With PBEsol, we obtain for TaNbO5 (space group P2/m) a mean interatomic distance between tantalum and its 5 nearest neighbouring atoms of 1.927 Å.